Calculated properties

With DD-PBE0 on HSE06 geometries, we obtain for a Ta substitutional on Al in 2H-AlN (charge -1, spin 3/2, about Cs symmetry, nucleus: Al with 4 N at 1.85 to 1.92 Å, 2.93 Å from the atom with the most spin, mean of 2 alike) (remark: sensitive to the k-mesh; the sign means little, as η is near 1) a ²⁷Al quadrupolar coupling constant of 2.03 MHz. Calculations on a W substitutional on Hf adjacent to a Sc substitutional on Hf in m-HfO2 (charge -1, spin 1, about C1 symmetry, nucleus: Sc with 7 O at 2.07 to 2.35 Å, part of the defect, 3.25 Å from the atom with the most spin) with hybrid DFT (HSE06) (remark: not checked against measurements) yield a ⁴⁵Sc quadrupolar coupling constant CQ of -9.79 MHz and a η of 0.36. With DFT-PBEsol, we obtain for the band of the skeletal bend at N bonded to two C and Si (mixed with the rock of CH3 bonded to C; one mode per cell) at the reacting site after the step O-SiMe3* + SiH2(NEt2)2 → O-SiH2(NEt2)* + SiMe3(NEt2) (earlier: SiMe3(NMe2) binds at O-H and loses NMe2 as HNMe2) on α-cristobalite SiO2(101) with 4.9 single silanols per nm² (1.6 nm² cell) (remark: not checked against measurements; the product may have lower forms; less sure, as it couples to atoms that were held) an infrared intensity per cell for polarization perpendicular to the surface of 19 km/mol. With DFT (LDA), we obtain for wurtzite AlN with Sr on 8.33% of the cation sites and Zr on 8.33% of the cation sites (stress-free, one quasi-random Al40Sr4Zr4N48 cell, lowest unconstrained path found for polarization reversal in 48 formula units) (remark: not checked against measurements) a switching barrier Eb of 74.1 meV per formula unit. With DFT (r2SCAN), we obtain for the V_Ru–F complex in RuTi (space group Pm-3m) (fluorine with 1 Ru and 4 Ti in its coordination shell) a ħω_min of the three F normal modes (frozen host) of 33 meV, a ħω_2 of F in the frozen host (ω1 ≤ ω2 ≤ ω3) of 33 meV and a vibrational quantum hν of F in a rigid host (stiffest of three modes) of 48 meV. With r²SCAN+rVV10, we obtain for the reaction CH3* + H* → CH4(g) (recombinative desorption) at two bonded surface atoms (Ga-CH3 and N-H) on otherwise clean Al0.5Ga0.5N(10-10) (1.27 nm² cell) (remark: one random arrangement of the alloy) a zero-point energy correction to the activation energy of -0.15 eV and a ZPE correction to the reaction energy, with separated products as the final state of -0.07 eV. Calculations on the reaction Zr* + 4 F* + 3 CH3COOH(g) → ZrF(CH3COO)3(g) + 3 HF(g) at the added Zr atom (originally bonded to 6 F) on β-ZrF4(100) with one additional formula unit of ZrF4 (1.54 nm² slab cell) with HSE06-D3(BJ)//r²SCAN+rVV10 (remark: r2SCAN+rVV10 missed its lab check on which materials etch) yield an overall reaction energy, normalised to the number of atoms removed of 1.93 eV. Calculations on a Ga atom (bonded to 4 O; 3.98 Å from the defect) at interstitial H (charge -1; as a hydroxyl; nearest metals Ga at 2.3 Å, Ga at 2.5 Å, Ga at 2.6 Å, Zn at 2.7 Å and Ga at 2.9 Å) in amorphous ternary oxide containing gallium and zinc in a mole ratio of 5 to 1 with HSE06 on r²SCAN geometries (remark: such values missed their lab check; a learned potential made the glass; metals trap two of the electrons; the sign means little, as η is near 1) yield a nuclear quadrupole coupling constant C_Q of ⁷¹Ga of -14.6 MHz.